r²SCAN gives the (10-11) surface of Pt2Sn3 (space group R-3c) (11.1 Å film) an E_vac − EF of 4.42 eV.